low-density a-InGaZnO₄ (5.53 g/cm³) with interstitial H, sample mean by r2SCAN meta-GGA (remark: a learned potential made the glass; the activation energy is too high, to judge by measurements) → long-range migration barrier from the deepest site (charge +1) 1.36 eV